RuAl in #221, I at a vacancy trap on the Al sublattice, I next to 8 Ru and 6 Al / r2SCAN+rVV10 on rescaled r2SCAN geometries (remark: not checked against measurements; the lowest interstitial has a host atom off its site, which may take a high barrier to reach; the small cell strains the interstitial, raising its energy; the lone vacancy reconstructs, with one Ru atom moved from its own site to a site of Al) / ZPE-uncorrected E_bind(I_i–vacancy) with attraction taken as positive: 8.96 eV / trapping energy of interstitial iodine at the vacancy (positive if trapping is favourable, including r2SCAN zero-point energy): 8.96 eV